Computed values

amorphous In2O3, reaction In-O + CH3OH → In-OCH3 + H-O of one molecule with one In-O bond, at one 2.05 Å bond picked as typical, with the attacked In bonded to 6 O, and the leaving O to 3 In at angles of 102° and 130° to the bond
functional: r2SCAN+rVV10
remark: this method missed its lab check on reaction energies; a learned potential made the glass; other bonds change too; the search is unsure in glasses with a metal; the molecule falls apart with no barrier; the attacked bond doesn't fully break; includes a lasting rearrangement of the glass
ΔEr with respect to the isolated gas molecule and the empty glass host (exothermic if < 0): 3.02 eV

amorphous Hf2Si2O5N2, reaction Si-N + H2 → Si-H + H-N of one molecule with one Si-N bond, at one 1.71 Å bond picked for a low transition state, with the attacked Si bonded to 2 O and 2 N, and the leaving N to 1 Si and 3 Hf at angles of 84°, 123° and 134° to the bond
functional: rev-vdW-DF2 on r2SCAN+rVV10 geometries
remark: the same calculation in r2SCAN+rVV10 missed its lab check on reaction energies; a learned potential made the glass; other bonds change too; the search is unsure in glasses with a metal; the attacked bond doesn't fully break
ΔEr with respect to the isolated gas molecule and the empty glass host (exothermic if < 0): 1.11 eV

HfSi(210) surface reaction SiFI* → SiF* + I* (Si-terminated slab, cell edges b < c < a)
functional: optB88-vdW//rev-vdW-DF2
remark: not checked against measurements
ΔEr (each adsorbed species calculated separately): -0.10 eV

Si2H6* → SiH3SiH2* + H* over Si-terminated tetragonal MoSi2(112) in the presence of 1.8 C6H6 per nm², surface cell area 1.65 nm²
functional: r2SCAN+rVV10//rev-vdW-DF2
remark: not checked against measurements; an adsorbed state may be short-lived
ΔEr (each adsorbed species calculated separately): -0.78 eV

reaction Pt(Cp)* + H* → Pt* + CpH* on Pt(111)
functional: optB88-vdW//rev-vdW-DF2
remark: this method puts whole depositions too far uphill
ΔEr (each adsorbed species calculated separately): 0.18 eV

amorphous SiO2 with 4.1 OH per nm², reaction O-H* + O-Mg(EtCp)* → (O)2Mg* + EtCpH (later ligand exchange; following O-H* + Mg(EtCp)2 → O-Mg(EtCp)* + EtCpH; the grafted Mg is bonded to one O and one OH of the surface), 1.45 nm² cell
functional: RPBE//r2SCAN+rVV10
remark: not checked against measurements; one patch of a glass that a learned potential made
reaction energy to the separated products: 0.98 eV
best-site reaction energy to the separated products: 0.79 eV
ΔE_rxn to the adsorbed products, prior to product desorption: 0.32 eV
desorption energy of the gas-phase product: 0.66 eV

GaF3(01-12) at its fivefold site, ligand transfer F* + SiCl3(CH3) → Cl* + SiFCl2(CH3), which hands Cl to a top Ga atom (originally bonded to 5 F), 2.01 nm² cell
functional: HSE06-D3(BJ)//r2SCAN+rVV10
remark: not checked against measurements; the ligand ends on another atom
energy of reaction between the separated reactants and the separated products: -0.73 eV
product desorption energy: 0.52 eV

surface decomposition of AlHCl* to AlH* + Cl* on the Al termination of Ni2Al3(10-11)
functional: optB88-vdW//rev-vdW-DF2
remark: this method puts whole depositions too far uphill
ΔEr (each adsorbed species calculated separately): -0.34 eV

the reaction SiBr2N(CH3)2* → SiBrN(CH3)2* + Br* on Si-terminated C49-TiSi2(021) (axes a < c < b)
functional: r2SCAN+rVV10//rev-vdW-DF2
remark: not checked against measurements
ΔEr (each adsorbed species calculated separately): -0.89 eV

clean Si0.75Ge0.25(001)-2×1, strained to the lattice of Si (−1.0%), reaction N (adatom) + Si (top layer) → N (top layer) + Si (adatom) (an adatom's exchange into the top layer), 2.36 nm² cell
functional: r2SCAN+rVV10
remark: not checked against measurements; one random arrangement of the alloy
reaction energy ΔE: 0.78 eV
ΔEr (product at best site found): 0.52 eV

the reaction HCOOH* → CHOH* + O* on Ru(0001) precovered with 11.8 F per nm², 1.02 nm² cell
functional: rev-vdW-DF2
remark: not checked against measurements
ΔEr (each adsorbed species calculated separately): 1.22 eV

surface decomposition of HCHO* to CH2* + O* on the Al termination of NiAl(100)
functional: rev-vdW-DF2
remark: not checked against measurements
ΔEr (each adsorbed species calculated separately): -1.35 eV

SiH2I2* → SiHI2* + H* on I-precovered, Si-terminated NiSi2(111) (6.1 I/nm²), surface cell area 1.15 nm²
functional: r2SCAN+rVV10//rev-vdW-DF2
remark: not checked against measurements
ΔEr (each adsorbed species calculated separately): -0.09 eV

elementary step CoH(PF3)3* → CoH(PF3)2* + PF3* on CoSi2(110) with mixed Co/Si termination
functional: RPBE//rev-vdW-DF2
remark: this method puts whole depositions too far uphill
ΔEr (each adsorbed species calculated separately): -0.78 eV

elementary step SiHOCH(CH3)2* → CH3CH(CH3)O* + SiH* on Ti5Si3(0001) with mixed Si/Ti termination
functional: rev-vdW-DF2
remark: not checked against measurements; the program warned about an electronic state
ΔEr (each adsorbed species calculated separately): -1.01 eV

SiH3CH3* → SiH2CH3* + H* on Br-precovered, Si-terminated Mo3Si(110) (7.4 Br/nm²), surface cell area 1.35 nm²
functional: rev-vdW-DF2
remark: not checked against measurements
ΔEr (each adsorbed species calculated separately): 0.28 eV

pristine monoclinic ZrO2(001), etch step *ZrF2 + *O + HF(g) → *ZrF2-F + *O-H (HF splitting its H-F bond; once the site has reacted with 2 HF), 1.07 nm² surface cell
functional: HSE06-D3(BJ)//r2SCAN+rVV10
remark: not checked against measurements; other bonds change too; the surface is metastable, as it has a lower form
reaction energy at the most favourable site found (product relative to separated reactants): -1.42 eV

Ge(111) capped by a monolayer of F, one on each topmost Ge, etch step (*Ge)2GeF2 + Br2(g) → (*Ge)GeBrF2 + *GeBr (Br2 breaking the Ge-Ge back bond; once the site has reacted with 1 F2), 1.25 nm² surface cell
functional: r2SCAN+rVV10
remark: not checked against measurements; an adsorbed atom starts beneath the surface; other bonds change too
reaction energy relative to the separated reactants, at the most favorable site found: -1.03 eV

HCHO* → HCO* + H* on Rh(100)
functional: optB88-vdW//rev-vdW-DF2
remark: not checked against measurements
ΔEr (each adsorbed species calculated separately): -0.56 eV

CCCH2CH2CHO* → CCCH2CH2CO* + H* on Ir(100)
functional: r2SCAN+rVV10//rev-vdW-DF2
remark: not checked against measurements
ΔEr (each adsorbed species calculated separately): -0.82 eV

SiH3CH3* → SiH2CH3* + H* over RuSi(110) in the CsCl structure type, Ru/Si-terminated, carrying 8.2 CH3/nm², surface cell area 0.97 nm²
functional: optB88-vdW//rev-vdW-DF2
remark: not checked against measurements; the surface itself rearranges; the layer rearranges into a higher form than its reference, and a lower one may exist
ΔEr (each adsorbed species calculated separately): -0.27 eV

amorphous Si3N4 with F and NH surface densities of 4.3 and 4.3 nm⁻², respectively, etch step (*N)SiF3 + ClF3(g) → *N(ClF2) + SiF4(g) (ClF3 breaking the last Si-N back bond; once the site has reacted with 2 HF), initial coordination shell of the reacting Si: 3 F at 1.57, 1.58 and 1.58 Å plus 1 N at 1.67 Å, scissile bond 1.67 Å, supercell area 1.16 nm²
functional: RPBE//r2SCAN+rVV10
remark: not checked against measurements; its edge-sharing tetrahedra may be unusually reactive; one patch of a glass that a learned potential made; one site of one small amorphous model; the surface is metastable, as it has a lower form
net energy change from isolated reactants to isolated products: -1.97 eV

reaction CH2N* → HCN* + H* on Al-terminated D023-ZrAl3(110)
functional: optB88-vdW//rev-vdW-DF2
remark: not checked against measurements
ΔEr (each adsorbed species calculated separately): 0.66 eV

Si(CH3)3(OH)(ads) → Si(CH3)2(OH)(ads) + CH3(ads) on W(110)
functional: r2SCAN+rVV10//rev-vdW-DF2
remark: not checked against measurements
ΔEr (each adsorbed species calculated separately): -1.29 eV

AlN(0001) with F:Al(top) = 3:4, etch step *AlF2 + *N + HF(g) + HF(g) → *AlF2-F + *N-H + HF(g), where F is shared with Al (HF splitting its H-F bond over AlF2 and N, with a second HF as the proton's relay), 1.00 nm² surface cell
functional: r2SCAN+rVV10
remark: not checked against measurements; other bonds change too; the polar slab has an unscreened field
net energy change from isolated reactants to isolated products: -1.56 eV

amorphous ZnSnO3, reaction Sn-O + HF → Sn-F + H-O of one molecule with one Sn-O bond, at one 2.08 Å bond picked as typical, with the attacked Sn bonded to 6 O, and the leaving O to 2 Zn and 2 Sn at angles of 100°, 102° and 129° to the bond
functional: r2SCAN on r2SCAN+rVV10 geometries
remark: the same calculation in r2SCAN+rVV10 missed its lab check on reaction energies; a learned potential made the glass; other bonds change too; the search is unsure in glasses with a metal; the molecule falls apart with no barrier; the attacked bond doesn't fully break; includes a lasting rearrangement of the glass
ΔEr with respect to the isolated gas molecule and the empty glass host (exothermic if < 0): -0.11 eV

reaction Mo(CH2CHCH2)Cp(CO)2* + H* → Mo(CH2CHCH2)(CO)2* + CpH* on Mo(111)
functional: optB88-vdW//rev-vdW-DF2
remark: this method puts whole depositions too far uphill
ΔEr (each adsorbed species calculated separately): -0.31 eV

elementary step Hf(NH)F4* → HfF4* + NH* on HfN(100) with mixed Hf/N termination
functional: optB88-vdW//rev-vdW-DF2
remark: this method puts whole depositions too far uphill
ΔEr (each adsorbed species calculated separately): 1.92 eV

otherwise H-covered Si(001)-2×1, with its top layer of Ge, reaction GeH2C4H9* → GeH3* + CH2C(CH3)2(g) (β-hydride elimination; the group's β H atom goes to the Ge atom that bore the alkyl) at the two atoms of one dimer (Ge-GeH2C4H9 and Ge-H), 2.36 nm² supercell
functional: r2SCAN+rVV10
remark: not checked against measurements
reaction energy to the separated products: 1.24 eV
ΔE_rxn to the adsorbed products, prior to product desorption: 1.05 eV
desorption energy of the gas-phase product: 0.20 eV

the reaction Al(CH3)3I* → Al(CH3)2I* + CH3* on Al/Cu-terminated θ-CuAl2(101)
functional: rev-vdW-DF2
remark: this method puts whole depositions too far uphill; an adsorbate has partly split
ΔEr (each adsorbed species calculated separately): -0.55 eV

hydroxylated m-HfO2(001) (7.6 bridging OH nm⁻²), reaction O-H* + O-ZnEt* → (O)2Zn* + C2H6 (later ligand exchange; following O-H* + ZnEt2 → O-ZnEt* + C2H6; the grafted Zn is bonded to two O and one OH of the surface), 1.06 nm² supercell
functional: rev-vdW-DF2//r2SCAN+rVV10
remark: not checked against measurements
reaction energy to the separated products: 1.13 eV
best-site reaction energy to the separated products: 0.65 eV

CNC(CH3)NC* → CNC(CH2)NC* + H* on Ni(111)
functional: RPBE//rev-vdW-DF2
remark: not checked against measurements
ΔEr (each adsorbed species calculated separately): 0.76 eV